Ti₁₃In₃ (Amm2, No. 38) by r2SCAN meta-GGA → mean atomic volume 18.2 Å³ per atom
Ca8PbZn7O16 (Cm) by r2SCANh → mean atomic volume 12.4 Å³ per atom